First-principles data

crystal & symmetry & method & width of the hyperbolic energy window [eV] & CIE 1976 a,b chroma & L* & redness (a*) & b* component in CIE L*a*b* color space & minimum principal-axis plasma energy ħω_p,min [eV] \\
\hline
Zr$_{4}$AgIn$_{3}$ & I4/mmm, tetragonal & r²SCAN & 0.00 & 1 & 73 & 1 & -1 & 2.81 \\
Sc$_{6}$Mg$_{2}$N & Fm$\bar{3}$m, cubic & r²SCAN & 0.00 & 14 & 77 & 6 & 13 & 1.81 \\
ScSi$_{2}$ & Cmmm, orthorhombic & r²SCAN & 0.00 & 4 & 81 & 0.00 & 4 & 3.15 \\
ScNiGe & Pnma, orthorhombic & r²SCAN & 0.00 & 3 & 73 & 2 & 2 & 2.84 \\